DFT-r2SCAN predicts that Ti3TaSi4 [Cmc21] has a mean interatomic distance between tantalum and its 7 nearest neighbouring atoms of 2.628 Å. DFT-r2SCAN gives ordered Ta0.75Nb1.25N3 [Pm] a mean interatomic distance between tantalum and its 7 nearest neighbouring atoms of 2.146 Å and a mean interatomic distance between niobium and its 7 nearest neighbouring atoms of 2.194 Å.